First-principles data

* cubic perovskite ZrBaO₃, +2.25% [001] uniaxial strain, lateral dimensions fixed: mBJ average electron effective mass 0.62 m₀
* monoclinic VTa₂Co₂O₈ in C2/c: PBE+U enthalpy of formation -2.56 eV atom⁻¹